Q: What does r2SCAN with semicore states give for an O atom (bonded to 3 In at 2.05 to 2.10 Å) in amorphous In-Ga oxide (In:Ga = 3:1) (defect-free, quenched sample 2) (remark: such values missed their lab check; a learned potential made the glass)?
A: The ¹⁷O quadrupole coupling constant (C_Q) is 5.40 MHz.

Q: What does HSE06 + Boltzmann transport with a constant mean free path give for Mo5Ge3 (I4/mcm) (r2SCAN structure) (remark: not checked against measurements)?
A: The [ρ(B) − ρ(0)]/ρ(0) (orbital, B ⊥ J, mean of three axes, Bλ = 100 T nm) is 2.4 %, the [ρ(B) − ρ(0)]/ρ(0) (orbital, B ⊥ J, mean of three axes, Bλ = 1000 T nm) is 58 %, the orbital Δρ/ρ (B ∥ I, three-axis average, Bℓ = 100 T nm) is 1.1 % and the orbital Δρ/ρ (B ∥ I, three-axis average, Bℓ = 1000 T nm) is 17 %.

Task: estimate the LDA on r2SCAN+rVV10 geometries result for a Pca2_1 Hf0.5Zr0.5O2 (011) slab in vacuum (6 cation layers) (clean slab, c as the polar axis, Hf layers alternating with Zr layers) (remark: not checked against measurements).
Answer: ΔE_bulk of the parent phase relative to the m-phase (P21/c) 43.3 meV per cation

Q: What does ωB97M-V//PBE0-D3(BJ) give for the gas-phase reaction Hf(NEt2)(OMe)3 → HfH(OMe)3 + EtN=CHMe (remark: not checked against measurements; the saddle lies below the separated products)?
A: The enthalpy of activation, ΔH‡, at T = 298 K for one step is 159.7 kJ mol⁻¹, the Δ‡G (one step, 298 K, 1 bar) is 167 kJ mol⁻¹, the Δ‡G (one step, 500 K, 1 bar) is 169 kJ mol⁻¹ and the Δ‡G (one step, 700 K, 1 bar) is 171 kJ mol⁻¹.